Simulation summary

* chalcopyrite CuSe2Tl (110), film thickness 6.2 Å: HSEsol valence band maximum below the vacuum level 5.6 eV
* ordered GaSe0.5S0.5, isolated sheet: HSE06 hybrid DFT (remark: doubtful) valence band maximum below the vacuum level 6.5 eV
* cinnabar-type mercury selenide (10-10) in P3121, film thickness 9.8 Å: r2SCAN+rVV10 valence band maximum below the vacuum level 6.1 eV [experimental value: HgSe (F-43m): ionisation energy = 5.8 eV (photoelectric threshold)]
* wurtzite indium nitride (10-10) in P63mc, film thickness 12.4 Å: DFT (PBEsol) valence band maximum below the vacuum level 5.3 eV
* ordered Sn0.5Ge0.5S, isolated sheet: DFT-LDA valence band maximum below the vacuum level 5.0 eV
* trigonal SnO2 (tin dioxide) in P-3m1, isolated sheet, 1 layer thick: PBE+D3(BJ) valence band maximum below the vacuum level 8.4 eV [experimental value: SnO2 (P42/mnm): ionisation energy = 8.6 eV]
* monoclinic SSeSn in P2/m, isolated sheet, 3-layer: PBE+D3(BJ) valence band maximum below the vacuum level 6.1 eV
* orthorhombic ordered Si0.25Ge0.75 (010) in Imm2, 6.5 Å film with H-terminated surfaces: DFT (PBEsol) valence band maximum below the vacuum level 4.5 eV
* ferroelectric orthorhombic zirconia (100), film thickness 10.5 Å: DFT (PBE) valence band maximum below the vacuum level 7.3 eV
* chalcopyrite CuGaSe2 in I-42d, (110) surface, 4.0 Å film: DFT-LDA valence band maximum below the vacuum level 5.7 eV
* alpha-tin monoxide in P4/nmm, isolated sheet, 1 layer thick: DFT-LDA valence band maximum below the vacuum level 5.7 eV [experimental value: SnO (P4/nmm): ionisation energy = 4.65 eV (film, p-type, measured in air, photoelectron spectroscopy in air)]
* InSb3Se2Te4 in Pm, sheet, 1 layer: HSE06 hybrid DFT (remark: doubtful) valence band maximum below the vacuum level 5.0 eV